Calculated properties

[DFT-r2SCAN] PtAg5 [P-62m], (10-10) surface, 12.8 Å film: surface energy γ = 1.07 J m-2
[DFT-HSE06] GaBPSb [P3m1], Sn substituting for P, 1 in 9: calculated maximum bandgap in the neighbourhood of the Fermi energy = 0.797 eV, calculated energy of the lowest unoccupied state relative to the highest occupied state = 0.000 eV
[DFT-PBEsol] SnInCu2(1 0 0) slab [Pmmn, orthorhombic], film 6.1 angstroms in thickness (remark: doubtful): density of states N(E) averaged over approximately EF ± 0.2 eV = 0.410 states/eV per atom
[PET-OMat-S (machine-learned potential)] Ag3NiCo4 [Cmmm, orthorhombic]: Debye temperature from elastic wave velocities = 294.6 K